Simulation summary

## hydroxylated monoclinic HfO2(-111), with 2.3 terminal OH and 2.3 bridging OH per nm², surface O atom (bonded to 2 H and Hf; donating an H bond to O; 0.4 Å above the adsorbate-free surface's top heavy atom) beside reacted CF3COOH (split into C2F3O2 (on Hf) and H (on O)), coverage 0.76 per nm²
r²SCAN ΔSCF on r²SCAN+rVV10 geometries results
remark: its lab check passed, but had no case like this; other products may be lower
core-level O 1s binding energy (from the vacuum level of the adsorbate-free surface, calibrated to one measured line): 538.42 eV
core-level O 1s binding-energy shift (relative to the substrate's own line): 3.21 eV
initial-state part of the O 1s shift (relative to the substrate's own line): 1.26 eV
final-state (screening) part of the O 1s shift (relative to the substrate's own line): 1.95 eV

## SiO2(101) (α-cristobalite, single SiOH: 4.9 nm⁻²), O atom (in C3H9AlNO; bonded to C and Al; accepting an H bond from O) of the adsorbed product of the step O-AlMe(OiPr)* + NH3 → O-Al(NH2)(OiPr)* + CH4 (earlier: AlMe2(OiPr) monomer binds at O-H and loses Me as CH4), adsorbate coverage of 0.61 per nm²
HSE06 ΔSCF on r²SCAN+rVV10 geometries results
remark: its lab check passed, but had no case like this; the product may have lower forms
core-level O 1s binding energy (from the vacuum level of the adsorbate-free surface, calibrated to one measured line): 536.88 eV
core-level O 1s binding-energy shift (relative to the substrate's own line): -1.07 eV

## hydroxylated (0001) surface of α-Al2O3 with a bridging OH density of 15.3 nm⁻², surface O atom (bonded to H and 2 Al, and to Ti of the adsorbate; donating 2 H bonds to O; level with the adsorbate-free surface's top heavy atom; one of 3 alike) beside intact adsorbed TiI4, adsorbate coverage of 0.73 per nm²
r²SCAN ΔSCF on r²SCAN+rVV10 geometries results
remark: its lab check passed, but had no case like this
core-level O 1s binding energy (from the vacuum level of the adsorbate-free surface, calibrated to one measured line): 535.96 eV
core-level O 1s binding-energy shift (relative to the substrate's own line): 1.72 eV
initial-state part of the O 1s shift (relative to the substrate's own line): 1.67 eV
final-state (screening) part of the O 1s shift (relative to the substrate's own line): 0.05 eV

## adsorbate-free Ru (0001) facet, O atom (in C9H10O3Ru; bonded to C) of reacted tricarbonyl(2,3-dimethylbutadiene)ruthenium (split into C8H10O2Ru (on Ru) and CO (on Ru)), adsorbate coverage of 0.99 per nm²
PBEsol ΔSCF on r²SCAN+rVV10 geometries results
remark: its lab check passed, but had no case like this; other products may be lower; a charge-transfer final state, so the main line may lie higher
core-level O 1s binding energy (from the Fermi level, calibrated to one measured line): 532.39 eV